DFT results

Crystal, Symmetry, Theory, Modulus of rigidity (G) [GPa], Young's modulus [GPa]
In₂MgSe₂Te₂, C2, r2SCAN meta-GGA, 15, 37
ScMnSi, P-62m, r2SCAN meta-GGA, 75, 178